Computed values

* Ti3PbC2 [P63/mmc, no. 194]: r²SCAN E_f -0.8 eV/atom
* Ni4BiSb12 [Im-3, no. 204]: r²SCAN E_f -0.1 eV/atom
* ScHf2Ag [Pmma, no. 51]: r²SCAN E_f -0.1 eV/atom
* V2CuAl [P4/mmm, no. 123]: r²SCAN E_f -0.2 eV/atom
* Cr6RuRh5 [Immm, no. 71]: r²SCAN E_f -0.1 eV/atom
* V6Ru5Pt [Cmmm]: r²SCAN E_f -0.3 eV/atom
* Pt3Bi4 [C2/m, no. 12]: r²SCAN+rVV10 E_f -0.2 eV/atom
* CsKPH [P3m1, no. 156]: r²SCAN+rVV10 E_f -0.4 eV/atom
* Zr3Au4Al2 [C2/m]: r²SCAN E_f -0.6 eV/atom
* Sc6Sn2N [Fm-3m, no. 225]: r²SCAN E_f -0.9 eV/atom
* Ti2Fe3Pt4 [C2/m, no. 12]: r²SCAN E_f -0.6 eV/atom
* TiNb2Sn [P42/mmc]: r²SCAN E_f -0.2 eV/atom
* ScWF6 [R-3, no. 148]: r²SCAN+U E_f -3.4 eV/atom
* La2MnIr4Ga3 [P-4m2, no. 115]: r²SCAN E_f -0.8 eV/atom
* CaRuRhGe2 [I-4m2, no. 119]: r²SCAN E_f -0.7 eV/atom
* Co3Ir [Imm2, no. 44]: r²SCAN E_f 0.0 eV/atom
* Li2FeGaO4 [P2/m, no. 10]: r²SCAN+U E_f -2.1 eV/atom
* Li2U2ZrS6 [C2/m, no. 12]: r²SCAN E_f -1.8 eV/atom
* GdI2Cl [C2/m, no. 12]: r²SCAN+rVV10 E_f -1.9 eV/atom
* SmCH [C2/m]: r²SCAN E_f -0.6 eV/atom
* NbWRh6 [P-6m2, no. 187]: r²SCAN E_f -0.4 eV/atom
* Y2Pt2Bi [P4/mbm, no. 127]: r²SCAN E_f -1.2 eV/atom
* CaAuGaAl [C2/m]: r²SCAN E_f -0.6 eV/atom
* Co5In [Cmmm, no. 65]: r²SCAN E_f 0.1 eV/atom